Computed values

formula & system & functional & remark & electric quadrupole coupling constant C_Q of the O-17 nucleus [MHz] & electric field gradient asymmetry parameter \\
\hline
InGaZnO4 in the amorphous phase & O atom (bonded to 2 In and 1 Ga; to 2 In, 1 Ga and 1 Zn without the defect; 2.63 Å from the defect) at an O vacancy (charge 0; the missing O was bonded to 2 Ga and 1 Zn; nearest metals In at 2.1 Å, Zn at 2.1 Å, Ga at 2.2 Å, Ga at 2.9 Å and In at 3.2 Å) & r2SCAN & such values missed their lab check; a learned potential made the glass & 4.17 & 0.19 \\